1. bare Ru(0001), ordered monolayer of the carboxylic acid C8H8O2 (R-COOH → RCOO* + ½ H2, R = benzyl): optB88-vdW on rev-vdW-DF2 geometries (remark: not checked against measurements; a small difference, which magnifies errors) reaction energy ΔEr per molecule inserted into the monolayer (from 3.17 to 3.97 molecules/nm², negative if downhill) -2.5 eV, reaction energy ΔEr per molecule inserted into the monolayer (from 3.97 to 4.54 molecules/nm², negative if downhill) -0.1 eV
2. clean (001) surface of monoclinic HfO2, ordered monolayer of the alcohol C10H5F17O (R-OH → RO* + H*, R = 1H,1H,2H,2H-perfluorodecyl, H* on a surface anion): BEEF-vdW on rev-vdW-DF2 geometries (remark: not checked against measurements; the surface may rebuild to a lower form; a small difference, which magnifies errors; at one density or more, the reference surface relaxed to a lower form) reaction energy ΔEr per molecule inserted into the monolayer (from 1.90 to 2.53 molecules/nm², negative if downhill) -1.3 eV
3. bare Al(111), ordered monolayer of the phosphonic acid C8H19O3P (R-PO(OH)2 → RPO3* + H2, R = octyl): r2SCAN+rVV10 on rev-vdW-DF2 geometries (remark: not checked against measurements; a thicker slab binds a little more weakly; a small difference, which magnifies errors; at one density or more, the molecules pull a cation off the surface, and may etch it) reaction energy ΔEr per molecule inserted into the monolayer (from 4.15 to 4.84 molecules/nm², negative if downhill) -9.0 eV
4. unpassivated (010) face of β-Ga2O3, ordered monolayer of the thiol C10H5F17S (R-SH → RS* + H*, R = 1H,1H,2H,2H-perfluorodecyl, H* on a surface anion): rev-vdW-DF2 (remark: not checked against measurements; the uncoated surface has a lower, rebuilt form; a small difference, which magnifies errors) reaction energy ΔEr per molecule inserted into the monolayer (from 1.46 to 2.91 molecules/nm², negative if downhill) -2.5 eV
5. unfunctionalized RuAl(110), ordered monolayer of the alcohol C18H38O (R-OH → RO* + ½ H2, R = octadecyl): BEEF-vdW on rev-vdW-DF2 geometries (remark: not checked against measurements; r2SCAN+rVV10's magnetism here may be an artefact; a small difference, which magnifies errors) reaction energy ΔEr per molecule inserted into the monolayer (from 3.19 to 3.99 molecules/nm², negative if downhill) -2.7 eV, reaction energy ΔEr per molecule inserted into the monolayer (from 3.99 to 5.32 molecules/nm², negative if downhill) -0.7 eV
6. Cu(100) (clean surface), ordered monolayer of the alkyne C8H6 (R-C≡CH → RCC* + ½ H2, R = phenyl): rev-vdW-DF2 (remark: not checked against measurements; a small difference, which magnifies errors) reaction energy ΔEr per molecule inserted into the monolayer (from 3.94 to 4.51 molecules/nm², negative if downhill) -1.3 eV, reaction energy ΔEr per molecule inserted into the monolayer (from 4.51 to 5.26 molecules/nm², negative if downhill) -0.2 eV
7. hydroxylated α-quartz SiO2(0001) (9.7 geminal silanols/nm²), ordered monolayer of the silanetriol C11H27NO3Si (O-H* + R-Si(OH)3 → O-Si(OH)2R* + H2O, R = 11-aminoundecyl): r2SCAN+rVV10 on rev-vdW-DF2 geometries (remark: not checked against measurements; the silanes aren't cross-linked; a small difference, which magnifies errors; at one density or more, includes a rearrangement of the surface) reaction energy ΔEr per molecule inserted into the monolayer (from 3.25 to 4.87 molecules/nm², negative if downhill) -1.7 eV
8. Rh(111) (clean surface), ordered monolayer of the phosphonic acid C7H9O3P (R-PO(OH)2 → RPO3H* + ½ H2, R = benzyl): BEEF-vdW on rev-vdW-DF2 geometries (remark: not checked against measurements; a small difference, which magnifies errors) reaction energy ΔEr per molecule inserted into the monolayer (from 3.22 to 4.02 molecules/nm², negative if downhill) -0.6 eV, reaction energy ΔEr per molecule inserted into the monolayer (from 4.02 to 4.60 molecules/nm², negative if downhill) 1.4 eV
9. bare hexagonal La2O3(0001), ordered monolayer of the carboxylic acid C13H26O2 (R-COOH → RCOO* + H*, R = dodecyl, H* on a surface anion): rev-vdW-DF2 (remark: not checked against measurements; a small difference, which magnifies errors; at one density or more, includes a rearrangement of the surface) reaction energy ΔEr per molecule inserted into the monolayer (from 2.99 to 3.74 molecules/nm², negative if downhill) -3.3 eV, reaction energy ΔEr per molecule inserted into the monolayer (from 3.74 to 4.99 molecules/nm², negative if downhill) -1.3 eV
10. pristine (110) surface of rutile SnO2, ordered monolayer of the phosphonic acid C11H23O3P (R-PO(OH)2 → RPO3H* + H*, R = undec-10-enyl, H* on a surface anion): BEEF-vdW on rev-vdW-DF2 geometries (remark: not checked against measurements; sensitive to the slab's thickness; a small difference, which magnifies errors; at one density or more, not every molecule is bonded to the surface; at one density or more, protons moved, so the layer isn't quite the equation's product; at one density or more, a proton has passed between the heads, so the equation gives their average form) reaction energy ΔEr per molecule inserted into the monolayer (from 3.11 to 4.66 molecules/nm², negative if downhill) -0.9 eV
11. unfunctionalized NiAl(110), ordered monolayer of the phosphonic acid C18H39O3P (R-PO(OH)2 → RPO3* + H2, R = octadecyl): r2SCAN+rVV10 on rev-vdW-DF2 geometries (remark: not checked against measurements; a small difference, which magnifies errors; at one density or more, the molecules pull a cation off the surface, and may etch it) reaction energy ΔEr per molecule inserted into the monolayer (from 3.46 to 4.33 molecules/nm², negative if downhill) -1.0 eV
12. bare TiN(100), ordered monolayer of the alcohol C18H38O (R-OH → RO* + ½ H2, R = octadecyl): BEEF-vdW on rev-vdW-DF2 geometries (remark: not checked against measurements; a small difference, which magnifies errors) reaction energy ΔEr per molecule inserted into the monolayer (from 3.20 to 3.74 molecules/nm², negative if downhill) -2.8 eV, reaction energy ΔEr per molecule inserted into the monolayer (from 3.74 to 4.48 molecules/nm², negative if downhill) -2.5 eV
13. clean (-111) surface of monoclinic ZrO2, ordered monolayer of C6H6O (R-OH → RO* + H*, R = phenyl, H* on a surface anion): rev-vdW-DF2 (remark: not checked against measurements; a small difference, which magnifies errors) reaction energy ΔEr per molecule inserted into the monolayer (from 2.25 to 4.51 molecules/nm², negative if downhill) -1.0 eV
14. adsorbate-free wurtzite-structure ZnO(10-10), ordered monolayer of the carboxylic acid C5H10O2 (R-COOH → RCOO* + H*, R = butyl, H* on a surface anion): r2SCAN+rVV10 on rev-vdW-DF2 geometries (remark: not checked against measurements; a small difference, which magnifies errors) reaction energy ΔEr per molecule inserted into the monolayer (from 2.98 to 3.98 molecules/nm², negative if downhill) -1.6 eV, reaction energy ΔEr per molecule inserted into the monolayer (from 3.98 to 4.47 molecules/nm², negative if downhill) -1.3 eV
15. Au(111) (clean surface), ordered monolayer of the phosphonic acid C11H25O4P (R-PO(OH)2 → RPO3H* + ½ H2, R = 11-hydroxyundecyl): optB88-vdW on rev-vdW-DF2 geometries (remark: not checked against measurements; without the herringbone reconstruction; a small difference, which magnifies errors) reaction energy ΔEr per molecule inserted into the monolayer (from 3.43 to 3.92 molecules/nm², negative if downhill) -1.8 eV, reaction energy ΔEr per molecule inserted into the monolayer (from 3.92 to 4.58 molecules/nm², negative if downhill) -2.6 eV
16. bare Ta(110), ordered monolayer of the thiol C12H10S (R-SH → RS* + ½ H2, R = biphenyl-4-yl): optB88-vdW on rev-vdW-DF2 geometries (remark: not checked against measurements; a small difference, which magnifies errors; at one density or more, a packing with broken molecules is lower, so the layer may not last) reaction energy ΔEr per molecule inserted into the monolayer (from 3.72 to 4.35 molecules/nm², negative if downhill) -3.6 eV
17. unfunctionalized AlN(10-10), ordered monolayer of the thiol C11H22S (R-SH → RS* + H*, R = undec-10-enyl, H* on a surface anion): optB88-vdW on rev-vdW-DF2 geometries (remark: not checked against measurements; a small difference, which magnifies errors) reaction energy ΔEr per molecule inserted into the monolayer (from 2.59 to 3.24 molecules/nm², negative if downhill) -4.3 eV, reaction energy ΔEr per molecule inserted into the monolayer (from 3.24 to 4.32 molecules/nm², negative if downhill) -4.1 eV
18. pristine (110) surface of rutile TiO2, ordered monolayer of the thiol C10H5F17S (R-SH → RS* + H*, R = 1H,1H,2H,2H-perfluorodecyl, H* on a surface anion): rev-vdW-DF2 (remark: not checked against measurements; sensitive to the slab's thickness; a small difference, which magnifies errors; at one density or more, protons moved, so the layer isn't quite the equation's product) reaction energy ΔEr per molecule inserted into the monolayer (from 2.61 to 3.49 molecules/nm², negative if downhill) -1.6 eV
19. Pt(111) (clean surface), ordered monolayer of the phosphonic acid C10H6F17O3P (R-PO(OH)2 → RPO3H* + ½ H2, R = 1H,1H,2H,2H-perfluorodecyl): r2SCAN+rVV10 on rev-vdW-DF2 geometries (remark: not checked against measurements; a small difference, which magnifies errors) reaction energy ΔEr per molecule inserted into the monolayer (from 2.50 to 3.00 molecules/nm², negative if downhill) -2.4 eV, reaction energy ΔEr per molecule inserted into the monolayer (from 3.00 to 3.75 molecules/nm², negative if downhill) -1.6 eV
20. bare WC(0001), ending in W, ordered monolayer of the amine C12H27N (R-NH2 → RNH2*, R = dodecyl): rev-vdW-DF2 (remark: not checked against measurements; a small difference, which magnifies errors) reaction energy ΔEr per molecule inserted into the monolayer (from 3.90 to 4.55 molecules/nm², negative if downhill) -2.0 eV, reaction energy ΔEr per molecule inserted into the monolayer (from 4.55 to 5.47 molecules/nm², negative if downhill) -1.3 eV
21. Ag(111) (clean surface), ordered monolayer of the sulfonic acid C12H26O3S (R-SO3H → RSO3* + ½ H2, R = dodecyl): BEEF-vdW on rev-vdW-DF2 geometries (remark: not checked against measurements; a small difference, which magnifies errors) reaction energy ΔEr per molecule inserted into the monolayer (from 3.47 to 3.97 molecules/nm², negative if downhill) -1.4 eV, reaction energy ΔEr per molecule inserted into the monolayer (from 3.97 to 4.63 molecules/nm², negative if downhill) -0.5 eV
22. unfunctionalized RuO2(110), ordered monolayer of the carboxylic acid C5H10O2 (R-COOH → RCOO* + H*, R = butyl, H* on a surface anion): r2SCAN+rVV10 on rev-vdW-DF2 geometries (remark: not checked against measurements; r2SCAN+rVV10's magnetism here may be an artefact; a small difference, which magnifies errors; at one density or more, not every molecule is bonded to the surface; at one density or more, protons moved, so the layer isn't quite the equation's product; at one density or more, without spin, though the layer may be magnetic) reaction energy ΔEr per molecule inserted into the monolayer (from 3.40 to 5.10 molecules/nm², negative if downhill) -0.9 eV
23. Ir(111) (clean surface), ordered monolayer of the carboxylic acid C13H26O2 (R-COOH → RCOO* + ½ H2, R = dodecyl): optB88-vdW on rev-vdW-DF2 geometries (remark: not checked against measurements; a thicker slab probably binds a little more strongly; a small difference, which magnifies errors) reaction energy ΔEr per molecule inserted into the monolayer (from 3.93 to 4.49 molecules/nm², negative if downhill) -2.6 eV, reaction energy ΔEr per molecule inserted into the monolayer (from 4.49 to 5.24 molecules/nm², negative if downhill) -1.3 eV
24. Si(111), with one OH on each top Si atom, ordered monolayer of the aminosilane C16H37NSi (O-H* + R-SiMe2(NMe2) → O-SiMe2R* + HNMe2, R = dodecyl): r2SCAN+rVV10 on rev-vdW-DF2 geometries (remark: not checked against measurements; a small difference, which magnifies errors; at one density or more, includes a rearrangement of the surface) reaction energy ΔEr per molecule inserted into the monolayer (from 2.61 to 3.13 molecules/nm², negative if downhill) 0.0 eV